Computed values

| compound | system | method | remark | Hirshfeld charge at the Ru center of the product [e] |
|---|---|---|---|---|
| gas-phase oxidative addition Ru(PhEt) + SiHCl3 → RuH(SiCl3)(PhEt) | PhEt: ethylbenzene | ωB97X-D3(BJ) | an atom bridges the metal and another atom in the product | 0.17 |